Task: estimate the PBEsol on HSE06 geometries result for Mo on Si's site in diamond cubic Si [Fd-3m] (charge 0, spin 1, about Td symmetry, nucleus: Si with 3 Si at 2.35 Å and 1 Mo at 2.45 Å, 2.45 Å from the atom with the most spin, mean of 4 alike).
Answer: local spin population from Voronoi analysis 0.027 electrons